DFT results

1. LiH3N3C3Se3Cl (space group R3m): r2SCAN+D3(BJ) volume 17.6 A^3/atom
2. CrFe5Al2 (space group I4/mmm), +2.4% uniaxial strain along [001]: DFT-PBEsol mean density of states in a window of roughly ±0.2 eV centred on E_F 0.928 states/eV per atom, near-E_F spin polarization 32.97 %, maximum atom-resolved spin moment 2.182 μ_B, magnetocrystalline anisotropy energy (MAE, easy axis positive) 0.010 meV/atom, volumetric magnetocrystalline anisotropy K_mc (positive for easy axis, negative for easy plane) 0.142 MJ/m³, orbital moment of the most magnetic element 0.021 μ_B
3. Ge2STe (space group R3m), -0.75% biaxial strain in the (0001) plane: DFT-PBEsol strain energy E_s 1.002 meV/atom, average in-plane normal stress (+ tensile, − compressive) -0.869 GPa
4. Fe3Ni (space group Immm): PET-OMat-S (machine-learned potential) volume 11.5 A^3/atom
5. C4OS5 (space group Pc), at 8 GPa: r2SCAN+D4 CBM effective mass 1.49 m₀
6. BaCu2O2 (space group I4_1/amd), -1.5% biaxial strain in the (110) plane: DFT-HSE06 computed E_g 2.53 eV
7. 1T-CCl2Gd2: HISS CBM effective mass 0.40 m₀
8. LiO6RuY2 (space group C2/m), at 20 GPa: WC computed E_g 0.00 eV
9. Ge3Nb2Zr2 (space group C2/m): BEEF-vdW computed E_g 0.00 eV
10. O5Os4 (space group Cmcm), on the lattice of Fe4O5: vdW-DF-cx mean density of states in a window of roughly ±0.4 eV centred on E_F 0.694 states/eV per atom
11. AgRh5 (space group Cmmm): DFT-r2SCAN density ρ 12.07 g/cc, mean nearest-neighbour distance 2.666 angstrom, length of lattice vector a 3.850 angstrom, cell length b 11.59 angstrom, cell parameter along the c axis 3.838 angstrom, average Ag-site bond length (12 nearest neighbors) 2.749 angstrom
12. Ca3MnNiO6 (space group R-3c): DFT-r2SCAN (remark: not the ground state; doubtful: two programs disagree under PBEsol) median optical transition energy 6.900 eV
13. GaIn7Se5Te3 (space group P3m1), at 1.5 GPa: HSE06+D3 computed E_g 0.71 eV
14. Al4Cu2Fe (space group R-3m), R-3m order with 50% unlike pairs: DFT-r2SCAN formation energy -0.16 eV/atom
15. HfO6SnSr2 (space group Fm-3m), at 10 GPa: LAK (remark: doubtful) hole effective mass (harmonic mean over directions) 1.166 m₀
16. CoMo2Rh (space group P4/mmm): OFR2 volume 13.4 A^3/atom
17. C3H7NO2 (space group P-1): r2SCAN+D3(BJ) (remark: doubtful: two programs disagree under rVV10) CBM effective mass 2.15 m₀
18. HMnOI (space group Cmc21): SevenNet-l3i5 (machine-learned potential) volume 17.5 A^3/atom
19. BrN3 (space group Cmc2_1), at 4 GPa: DFT (LDA) computed direct gap E_g,dir 1.047 eV
20. FeP4 (space group C222_1): r2SCAN+rVV10 CBM effective mass 0.61 m₀
21. Zr2WNb2C5 (space group R-3m): DFT-PBEsol mean density of states in a window of roughly ±0.4 eV centred on E_F 0.310 states/eV per atom
22. CrGa (space group P4/nmm): DFT-PBEsol mean density of states in a window of roughly ±0.2 eV centred on E_F 0.501 states/eV per atom, Fermi velocity averaged over the Fermi surface 3.613 10⁵ m/s, Hill-averaged shear modulus G_H 82.37 GPa, VRH Young's modulus 212.6 GPa, elastic stiffness coefficient c11 281.7 GPa, elastic stiffness coefficient c12 120.1 GPa
23. Be4NaSb3 (space group R-3m): SevenNet-l3i5 (machine-learned potential) elastic stiffness coefficient c11 67.28 GPa, elastic stiffness coefficient c12 70.98 GPa, elastic stiffness coefficient c13 27.80 GPa, elastic stiffness coefficient c33 61.67 GPa, elastic stiffness coefficient c44 3.19 GPa
24. Rb2PbBr2I2 (space group I4/mmm): DFT-r2SCAN formation energy -1.57 eV/atom